DFT results

Within r2SCAN, tetragonal CaMg4Sn5 in P4/mmm is found to have a mean Bader effective charge QB of Ca of 1.33 e, a mean Bader effective charge QB of Mg of 1.48 e and a mean Bader effective charge QB of Sn of -1.45 e.
rhombohedral SrMgZn17 in R3m was studied in r2SCAN, where its mean Bader effective charge QB of Sr equals 1.27 e, its mean Bader effective charge QB of Mg equals 1.58 e and its mean Bader effective charge QB of Zn equals -0.17 e.
Within r2SCAN, orthorhombic Zr5Zn in Cmmm is found to have a mean Bader effective charge QB of Zr of 0.26 e and a mean Bader effective charge QB of Zn of -1.32 e.
Within r2SCAN, LaYAl2 in Imm2 is found to have a mean Bader effective charge QB of La of 0.94 e, a mean Bader effective charge QB of Y of 1.31 e and a mean Bader effective charge QB of Al of -1.13 e.